Computed values

ScF3(100) at its fivefold site, top Sc atom (originally bonded to 5 F) carrying 1 SCH3 (the surface has 1 F fewer), 1.62 nm² cell / r²SCAN+rVV10 (remark: includes a rearrangement of the surface) / Bader partial charge on the scandium atom 2.23 e / sum of the Bader charges of the ligands -0.57 e / displacement of the Sc atom away from the surface 0.02 Å / minimum Sc-surface bond length 2.00 Å / number of surface atoms still bonded to the Sc atom 5